Calculated properties

When Si substituting for C close to the interface between SiO2 and 4H-SiC(11-20) (in 4H-SiC, 6.8 Å from interface 1, site coordinated by 4 Si) is calculated with HSE06 hybrid DFT (remark: one site in one model; this method missed its lab check), the Et − Ev (+1/0), 4H-SiC is 0.27 eV, the (+1/0) level below EC of 4H-SiC is 2.87 eV, the thermodynamic charge-state transition energy (+1/0) measured from the valence band top of amorphous SiO2 is 2.65 eV and the CTL (+1/0) depth below the a-SiO2 CBM is 4.83 eV.